Computed values

Within HISS + transition-state theory with a kT/h prefactor, a missing oxygen atom near the interface of o-Hf$_{0.5}$Zr$_{0.5}$O$_{2}$(100) on a-SiO$_{2}$ (5.0 Å into the amorphous SiO2 from interface 1, total charge +1, reaction: Si-H-Si → Si-Si + H on a nearby anion) (remark: one path at one site in one model; not checked against measurements) is found to have a log10(k$_{forward}$ [s⁻¹]), ZPE included, at 125 °C of -7.6 and a log10(k$_{forward}$ [s⁻¹]), ZPE included, at 400 °C of 1.0.
dissociation of adsorbed AlH$_{2}$F into AlHF* and H* on Al-terminated Al$_{3}$Ti(110) was studied in RPBE//rev-vdW-DF2 (remark: this method puts whole depositions too far uphill), where its surface reaction energy ΔE, each adsorbate in its own cell equals 0.11 eV.
Within r2SCAN, Si at the fcc Rh Σ9 (221)[1-10] symmetric tilt GB (area per solute atom of 0.87 nm²) (remark: not checked against measurements; the host has moments that may be an artifact) is found to have a surface segregation energy from a substitutional site in bulk Rh, solute at its most stable site on either fracture surface (negative if bound) of -0.97 eV.
Within harmonic transition-state theory on rev-vdW-DF2, Ti(NH$_{2}$)F$_{3}$(a) → Ti(NH)F$_{3}$(a) + H(a) on TiN(100)-N/Ti (remark: this method missed its lab check on barriers) is found to have a 200 °C forward rate constant, log10(k/s⁻¹) of -0.5, a 300 °C forward rate constant, log10(k/s⁻¹) of 1.8, a 400 °C forward rate constant, log10(k/s⁻¹) of 3.4 and a log10 of the site-normalized backward rate constant in s⁻¹ at unit coverages, 300 °C of 8.3.
An In atom (neighbours O at 2.05, 2.13, 2.16, 2.17 and 2.37 Å; H at 1.93 Å; nearest metal In at 3.03 Å; 1.93 Å from the defect) at interstitial H (charge -1; as H on metal; nearest metals In at 1.9 Å, In at 2.0 Å, In at 2.9 Å, In at 3.0 Å and In at 3.2 Å) in amorphous form of In$_{2}$O$_{3}$ was studied in r2SCAN ΔSCF (remark: not checked against measurements; a learned potential made the glass; usually not the lowest form at this charge; without the cell's charged background, about 0.2 eV higher per unit of positive charge), where its In 3d core-level binding energy shift relative to the In average in the defect-free film equals -0.51 eV.
AlCl2F on Al/Rh-terminated RhAl(110) was studied in rev-vdW-DF2 (remark: some starts fell apart, so it may be short-lived), where its minimum adsorbate–surface Al–Rh distance equals 2.45 Å, its minimum Al-Al bond length between adsorbate and surface equals 2.83 Å, its minimum adsorbate–surface Cl–Rh distance equals 2.58 Å, its minimum adsorbate–surface F–Al distance equals 1.90 Å, its longest Al–Cl bond in the adsorbed species equals 2.27 Å and its intra-adsorbate Al–F bond length equals 1.82 Å.
Within r2SCAN + T-matrix and Boltzmann transport, the point defect Al$_{\mathrm{i}}$ in zinc-blende InP (space group F-43m, No. 216) (+3 charge state, excluding phonon scattering by free carriers) (remark: this method missed its lab check on dopants that give free carriers; the defect's scattering is probably a little low) is found to have a defect concentration for a 10% reduction in lattice thermal conductivity at 300 K of 2.4e+18 cm⁻³ and a defect concentration for a 50% reduction in lattice thermal conductivity at 300 K of 3.7e+19 cm⁻³.
Within LAK on r2SCAN geometries, an O atom (bonded to 3 In and 1 Zn; 3.54 Å from the defect) at interstitial H (charge -1; as H on metal; nearest metals In at 1.8 Å, In at 2.0 Å, Ga at 2.1 Å, In at 2.6 Å and In at 3.5 Å) in amorphous oxide with a metal composition of In:Ga:Zn = 4:2:3 (remark: such values missed their lab check; a learned potential made the glass; usually not the lowest form at this charge; the sign means little, as η is near 1) is found to have a C_Q (e²qQ/h) of ¹⁷O of -2.58 MHz.
Within PBEsol, a lone Cu adatom at a square-microfaceted A step on Al(111) (remark: the same calculation in r2SCAN+rVV10 missed its lab check on metal adatoms) is found to have a ΔE$_{ads}$ at the bottom of the step, from the free atom (negative for exothermic adsorption) of -4.095 eV.
Within r2SCAN+rVV10, O-substituted wurtzite AlN (anion-site fraction 6.25%) with compensating cation vacancies (cation-site fraction 2.08%) ((0001) film at -1% biaxial strain, Al47N45O3 cell, single domain) (remark: not checked against measurements) is found to have an elastic tensor component C$_{11}$ of 409 GPa, an elastic tensor component C$_{12}$ of 150 GPa, an elastic tensor component C$_{13}$ of 106 GPa, an elastic tensor component C$_{33}$ of 394 GPa and an elastic tensor component C$_{44}$ of 114 GPa.
Within HISS, an N dangling bond (backed by two Si) with added H near the interface of SiO2 on Si3N4 (6.6 Å into the amorphous Si3N4 from interface 2) (remark: one site in one model; the glass itself may hold the carrier; a lower structure may be missing; the same calculation in HSE06 missed its lab check) is found to have a (+2/+1) charge transition level above the VBM of amorphous Si$_{3}$N$_{4}$ of 0.30 eV and a (+1/0) charge transition level above the VBM of amorphous Si$_{3}$N$_{4}$ of 0.36 eV.
Within r2SCAN+rVV10, the reaction B-O + H2O → B-OH + H-O of one molecule with one B-O bond in B- and P-doped silica glass with B:P:Si = 3:2:14 (simulated as Si$_{28}$B$_{6}$P$_{4}$O$_{75}$) (activated complex at one representative 1.38 Å bond, target B linked to 3 O, leaving-group O linked to 1 B and 1 P at 142° to that bond) (remark: the glass is a bond-switching model) is found to have a partial charge of the attacked boron from Bader analysis of 2.43 e, a partial charge (Bader) on the leaving O of -1.48 e, a partial charge (Bader) on the molecule's O of -1.40 e and an AIM charge on the hydrogen atom being transferred of 0.65 e.
F at the asymmetric 31° grain boundary (-5 -3 4)/(-3 2 1) in θ-CuAl2 (lowest-energy configuration found, 3.63 solute atoms/nm²) was studied in RPBE (remark: not checked against measurements; the solute changed the boundary's structure; may depend on the cell's size), where its average segregation energy per solute atom relative to the most stable site in bulk CuAl$_{2}$ (negative if bound) equals -0.63 eV.
Within r2SCAN, Sb_Te at the (111) intrinsic stacking fault in cubic ZnTe (space group F-43m, No. 216) (defect charge of -1) is found to have a net atomic charge of Sb from Bader analysis, site nearest the fault plane of -0.48 e, a nearest-neighbor distance of Sb on the site nearest the fault plane of 2.555 Å, a Q$_{Bader}$(Sb), far from the fault of -0.48 e and a nearest-neighbor distance of Sb far from the fault of 2.551 Å.
an isolated Sc⁰–Au⁰ atom pair (unrestricted formalism, lowest electronic state obtained) was studied in scalar-relativistic PBE0 (remark: unlike r2SCAN's), where its excess of α over β electrons at an interatomic distance of 0.3 Å equals 0.00.
Within DD-RSH-CAM, interstitial P in HfO2 (space group P42/nmc) (remark: this charge state isn't settled) is found to have a d$_{NN}$(P–O) at q = +5 of 1.64 Å, a d$_{NN}$(P–O) at q = -1 of 1.67 Å and a d$_{NN}$(P–O) at q = -2 of 1.68 Å.